DFT results

PET-OMat-S (machine-learned potential) predicts that MgSSe$_{2}$Sn$_{2}$ (P$\bar{3}$m1, no. 164) has a Voigt–Reuss–Hill shear modulus of 25.72 GPa, a polycrystalline Young's modulus (Hill) of 66.89 GPa, a c$_{11}$ of 85.17 GPa, a c$_{12}$ of 35.13 GPa, a c$_{13}$ of 44.79 GPa and a c$_{33}$ of 82.84 GPa.

PBE gives LaO$_{12}$Pb$_{3}$Ta$_{3}$ (R3m, no. 160) (+2% axial strain in the [0001] direction) a calculated minimum direct band gap of 3.158 eV.

HSE06@PBE predicts that BGa$_{2}$In$_{3}$N$_{6}$ (P3m1, no. 156) has a calculated minimum direct band gap of 1.116 eV.

MACE-MPA-0 (machine-learned potential) gives CGeSi$_{2}$ (Cm, no. 8) (+1% axial strain in the [010] direction) (remark: doubtful: it relaxed to a cell whose proportions differ from the given one's by over 8%) an average volume per atom of 15.0 Å^3/atom.

PBEsol gives Sb (P6/mmm, no. 191) a bulk modulus B$_{0}$ of 65 GPa. Measurements on Sb (trigonal, R-3m) find a bulk modulus of 42 GPa.

PBE gives Er2VC2 (Pnma) (remark: 4f levels left out) a calculated lowest unoccupied minus highest occupied band energy on the Brillouin-zone sampling grid (can exceed the band gap, 0 if smaller than 0.1 eV) of 0.00 eV.

PET-MAD-S 1.6 (machine-learned potential) predicts that Ca$_{2}$F$_{6}$Sr (I4/mmm, no. 139) (-1% isotropic strain within the (001) plane) has an average volume per atom of 14.2 Å^3/atom.

PBEsol predicts that Ag$_{2}$AlCo (P3m1, no. 156) (-0.75% axial strain in the [11$\bar{2}$0] direction) (remark: doubtful) has a net magnetic moment μ of 0.27 μB per atom.